When an In atom (bonded to 6 O; 3.03 Å from the defect) at interstitial H (charge -1; as H on metal; nearest metals In at 1.7 Å, In at 3.0 Å, Ga at 3.1 Å, Ga at 3.3 Å and Ga at 3.6 Å) in amorphous indium gallium zinc oxide with an atomic ratio of In:Ga:Zn = 2:3:1 is calculated with HSE06 on r2SCAN geometries (remark: such values missed their lab check, which had only other elements; a learned potential made the glass; usually not the lowest form at this charge), the quadrupole coupling C_Q of ¹¹⁵In is 106 MHz.

When sulfur in an interstitial position (S_i) in tantalum heminitride in P-31m, trigonal (preferred site, S from H2S with H2 evolution) is calculated with r2SCAN+rVV10 on rescaled r2SCAN geometries (remark: not checked against measurements; the lowest interstitial has a host atom off its site, which may take a high barrier to reach; in the undisturbed crystal it would dissolve less, bind to vacancies more strongly and perhaps move faster), the solution energy (without zero-point energy) is 2.79 eV and the solution energy (with zero-point energy from r2SCAN) is 2.73 eV.

When an ordered monolayer of the thiol C11H22S (R-SH → RS* + H*, R = undec-10-enyl, H* on a surface anion) on bare m-ZrO2(-111) surface (packing density 2.25 molecules/nm², 1 per supercell) is calculated with optB88-vdW on rev-vdW-DF2 geometries (remark: not checked against measurements), the reaction energy per molecule (from the uncoated surface and the gas, negative if favourable) is -2.68 eV.

We ran r2SCAN-D4/SMD//B3LYP-D4 with no outer waters on the aqueous conversion of [WF4(OH)(H2O)]⁻ (octahedral, triplet) to [WF4(OH)(H2O)]⁻ (octahedral, singlet) (remark: not checked against measurements) and found that its standard Gibbs energy change at 25 °C is 91.2 kJ/mol.